Simulation summary

formula & symmetry & theory & result \\
\hline
Ta2NbMo5 & I4/mmm & r2SCAN & Mo–Mo nearest-neighbor distance 2.76 Å; nearest-neighbour Nb–Mo distance 2.76 Å; nearest-neighbour Ta–Mo distance 2.78 Å \\
Y$_{2}$MgBi & P4/mmm & r2SCAN+rVV10 & ρλ product along the least favorable axis 99.6 ×10⁻¹⁶ Ω m² \\
C10H10ClCrNO3 & P-1 & r2SCAN+rVV10 & mean atomic volume 10.6 Å3/atom \\
K$_{2}$BaPaTe$_{4}$ & P2/m & r2SCAN+rVV10 & computed smallest direct gap 0.80 eV; computed SOC-corrected band gap 0.57 eV \\